Calculated properties

With DD-r²SCANH with spin-orbit coupling, we obtain for monoclinic MgZn<sub>2</sub>Se<sub>3</sub> (No. 9) a calculated bandgap energy of 3.25 eV.
With HSE, we obtain for monoclinic Sr<sub>5</sub>CaO<sub>6</sub> (No. 12) a calculated bandgap energy of 4.84 eV.